Task: estimate the DFT-HSE06 result for NaTm(CO3)2 [C2/c] (remark: 4f levels left out).
Answer: computed band gap 6.19 eV